DFT results

- alpha-Al₂O₃ in R3̄c, interstitial tantalum atom, charge -1, spin 1, about C1 symmetry, nucleus: Al with 4 O at 1.81 to 1.91 Å, 2.34 Å from the atom with the most spin: hybrid DFT (HSE06) (remark: this charge is never the stable one; the ground state is unsure; the isotropic part lacks core polarization) principal ²⁷Al hyperfine value (smallest in size) -29.5 MHz, principal ²⁷Al hyperfine value (middle in size) -31.6 MHz, principal ²⁷Al hyperfine value (largest in size) -34.2 MHz
- wurtzite AlN in P6₃mc, gallium–vacancy complex (Ga_{Al}–V_{Al}), charge -1, spin 1, about C1 symmetry, nucleus: Al with 4 N at 1.86 to 1.89 Å, 3.8 Å from the atom with the most spin, mean of 2 alike: hybrid DFT (HSE06) (remark: the isotropic part lacks core polarization) principal ²⁷Al hyperfine value (smallest in size) -12.9 MHz, principal ²⁷Al hyperfine value (middle in size) -14.7 MHz, principal ²⁷Al hyperfine value (largest in size) -14.9 MHz